Calculated properties

According to r2SCAN, the (310) surface of Pt2Ge3 in Pnma has a surface energy of 1.1 J/m2.
According to r²SCAN+rVV10, the (121) surface of Nb2CuSi2 in Immm has a surface energy of 2.0 J/m2.